LDA run on SiGe3S4 (#5) (remark: doubtful: it includes the strain energy of another functional's geometry) finished: mixing enthalpy with respect to Imma SiS and Imma GeS = 0.999 meV per atom
SCAN run on Si3GeS4 (#5) (remark: doubtful: it includes the strain energy of another functional's geometry) finished: mixing enthalpy with respect to Imma SiS and Imma GeS = 2.681 meV per atom